crystal; symmetry; method; result
CaZr4Ir5; P4/mmm, No. 123; r²SCAN; "plasma frequency ω_p 4.64 eV; rms band velocity at the Fermi level 4.98 ×10⁵ m/s; ρ·λ 11.9 ×10⁻¹⁶ Ω m²; ħω_p,min 4.18 eV; maximum Drude plasma frequency 4.86 eV; ρλ along the most favorable axis 10.5 ×10⁻¹⁶ Ω m²"
TaAuAl; P4/nmm, No. 129; r²SCAN; "plasma frequency ω_p 4.64 eV; rms band velocity at the Fermi level 5.70 ×10⁵ m/s; ρ·λ 13.8 ×10⁻¹⁶ Ω m²; ħω_p,min 2.90 eV; maximum Drude plasma frequency 5.30 eV; ρλ along the most favorable axis 10.8 ×10⁻¹⁶ Ω m²"
Nb10Ga6N; P-31m, No. 162; r²SCAN; "plasma frequency ω_p 2.87 eV; rms band velocity at the Fermi level 3.78 ×10⁵ m/s; ρ·λ 24.5 ×10⁻¹⁶ Ω m²; ħω_p,min 1.92 eV; maximum Drude plasma frequency 4.17 eV; ρλ along the most favorable axis 12.4 ×10⁻¹⁶ Ω m²"
AuSn5As4; I4/mmm, No. 139; r²SCAN; "plasma frequency ω_p 6.98 eV; rms band velocity at the Fermi level 10.7 ×10⁵ m/s; ρ·λ 11.5 ×10⁻¹⁶ Ω m²; ħω_p,min 4.88 eV; maximum Drude plasma frequency 7.82 eV; ρλ along the most favorable axis 9.41 ×10⁻¹⁶ Ω m²"
ScPd4Au4; I4/mmm, No. 139; r²SCAN; "plasma frequency ω_p 5.22 eV; rms band velocity at the Fermi level 7.02 ×10⁵ m/s; ρ·λ 14.2 ×10⁻¹⁶ Ω m²; ħω_p,min 4.67 eV; maximum Drude plasma frequency 5.48 eV; ρλ along the most favorable axis 13.5 ×10⁻¹⁶ Ω m²"
Ni6Sn2B; Fm-3m, No. 225; r²SCAN; "plasma frequency ω_p 4.86 eV; rms band velocity at the Fermi level 4.34 ×10⁵ m/s; ρ·λ 9.36 ×10⁻¹⁶ Ω m²"
Y2RuPd; Fm-3m, No. 225; r²SCAN; "plasma frequency ω_p 4.08 eV; rms band velocity at the Fermi level 5.65 ×10⁵ m/s; ρ·λ 17.7 ×10⁻¹⁶ Ω m²"
AgAu14Ga; Amm2, No. 38; r²SCAN; "plasma frequency ω_p 6.20 eV; rms band velocity at the Fermi level 9.38 ×10⁵ m/s; ρ·λ 12.8 ×10⁻¹⁶ Ω m²; ħω_p,min 5.90 eV; maximum Drude plasma frequency 6.58 eV; ρλ along the most favorable axis 12.0 ×10⁻¹⁶ Ω m²"
NiPd4Al5; P4/mmm, No. 123; r²SCAN; "plasma frequency ω_p 7.37 eV; rms band velocity at the Fermi level 9.50 ×10⁵ m/s; ρ·λ 8.80 ×10⁻¹⁶ Ω m²; ħω_p,min 6.93 eV; maximum Drude plasma frequency 7.58 eV; ρλ along the most favorable axis 8.31 ×10⁻¹⁶ Ω m²"
Sc5TiAg4; P4/mmm, No. 123; r²SCAN; "plasma frequency ω_p 3.19 eV; rms band velocity at the Fermi level 3.29 ×10⁵ m/s; ρ·λ 17.6 ×10⁻¹⁶ Ω m²; ħω_p,min 1.88 eV; maximum Drude plasma frequency 3.68 eV; ρλ along the most favorable axis 13.9 ×10⁻¹⁶ Ω m²"
Ca2Rh3Ga5; Ibam, No. 72; r²SCAN; "plasma frequency ω_p 2.56 eV; rms band velocity at the Fermi level 2.88 ×10⁵ m/s; ρ·λ 23.8 ×10⁻¹⁶ Ω m²; ħω_p,min 2.36 eV; maximum Drude plasma frequency 2.66 eV; ρλ along the most favorable axis 22.0 ×10⁻¹⁶ Ω m²"
Rh6B2P; C2/m, No. 12; r²SCAN; "plasma frequency ω_p 4.96 eV; rms band velocity at the Fermi level 5.71 ×10⁵ m/s; ρ·λ 12.1 ×10⁻¹⁶ Ω m²; ħω_p,min 4.58 eV; maximum Drude plasma frequency 5.59 eV; ρλ along the most favorable axis 9.91 ×10⁻¹⁶ Ω m²"